{"compound": "Ga3In2P2Sb3", "space_group": "Cm, #8", "system": "neutral P monovacancy (next to 3 Ga and 1 In), 30 atoms per supercell", "method": "LDA", "computed occupied-unoccupied gap [eV]": 0.000}
{"compound": "Sc-Pd compound Sc2Pd", "space_group": "Fd-3m, #227", "system": "Zr incorporated on the Sc sublattice (14-fold site), 1 of 16 replaced", "method": "r2SCAN", "computed occupied-unoccupied gap [eV]": 0.000}
{"compound": "CuSiF6", "space_group": "P-1, #2", "method": "HSE06", "computed occupied-unoccupied gap [eV]": 4.806, "maximum site-projected spin moment [Bohr magnetons]": 0.866}
{"compound": "cadmium mercury telluride (CdHgTe2)", "space_group": "P3m1, #156", "system": "Bi incorporated on the Te sublattice (site 4 of 6), 1 of 24 replaced", "method": "r²SCAN0", "remark": "doubtful", "computed occupied-unoccupied gap [eV]": 0.000, "net μ_spin per cell [Bohr magnetons]": 0.001, "maximum site-projected spin moment [Bohr magnetons]": 0.001}
{"compound": "In5Ga2P7", "space_group": "R3m", "system": "Ru substituting for Ga (site 2 of 2), 1 in 6", "method": "r2SCAN", "computed occupied-unoccupied gap [eV]": 0.000}
{"compound": "Hf4TiS4Se6", "space_group": "P3m1", "system": "neutral Se interstitial, 45-atom cell", "method": "LDA", "computed occupied-unoccupied gap [eV]": 0.000}
{"compound": "CsClF2", "space_group": "C2/m, #12", "system": "neutral F monovacancy, 32 atoms per supercell", "method": "PBE0", "computed occupied-unoccupied gap [eV]": 4.128, "net μ_spin per cell [Bohr magnetons]": 1, "maximum site-projected spin moment [Bohr magnetons]": 0.473}
{"compound": "In5AlP5Sb", "space_group": "P3m1", "system": "S substituting for P (site 2 of 5), 1 in 15", "method": "HSE06", "computed occupied-unoccupied gap [eV]": 0.000}
{"compound": "double perovskite TbNaCs2Cl6", "method": "HSE06", "computed occupied-unoccupied gap [eV]": 6.352, "maximum site-projected spin moment [Bohr magnetons]": 5.963}
{"compound": "Mg2SiTe4", "space_group": "I-42m, #121", "system": "Sb incorporated on the Te sublattice, 1 of 20 replaced", "method": "AM05", "computed occupied-unoccupied gap [eV]": 0.501}
{"compound": "anatase TiO2", "space_group": "I4_1/amd, #141", "system": "Au incorporated on the Ti sublattice, 1 of 10 replaced", "method": "HSE03", "computed occupied-unoccupied gap [eV]": 1.463, "net μ_spin per cell [Bohr magnetons]": 1, "maximum site-projected spin moment [Bohr magnetons]": 0.417}
{"compound": "ilmenite-type TiZnO3", "system": "Ge incorporated on the Zn sublattice, 1 of 8 replaced", "method": "HSE06", "computed occupied-unoccupied gap [eV]": 2.690}
{"compound": "Cs-In compound CsIn3", "space_group": "F222, #22", "system": "Sn incorporated on the In sublattice (6-fold site), 1 of 18 replaced", "method": "r2SCAN", "computed occupied-unoccupied gap [eV]": 0.000}
{"compound": "MnPt2Se6", "system": "sheet", "method": "sX-LDA", "remark": "doubtful", "computed occupied-unoccupied gap [eV]": 0.257}
{"compound": "Sn4Ge3Si5", "space_group": "P3m1, #156", "method": "HSE06", "computed occupied-unoccupied gap [eV]": 0.080}
{"compound": "PbSnSe2", "space_group": "P2/m", "system": "P substituting for Se (site 4 of 4), 1 in 16", "method": "AM05", "computed occupied-unoccupied gap [eV]": 0.000}